Cu3AsSe4 (Pmn21) by DFT-r2SCAN => mean Bader atomic volume of copper 14.9 Å^3, mean Bader atomic volume of arsenic 19.4 Å^3, mean Bader atomic volume of selenium 26.6 Å^3
V4OF11 (P1, No. 1) by r²SCAN+U => onset of opposite-spin states below the top of the valence band 3.02 eV, absolute difference between majority- and minority-spin CBM energies 1.14 eV